First-principles data

sulvanite-type copper vanadium selenide(311) slab | r2SCAN (remark: may be polar) | E_surf: 0.6 J m⁻²
trigonal Zr6Hf2N(20-21) slab (P-3m1) | r2SCAN | E_surf: 1.9 J m⁻²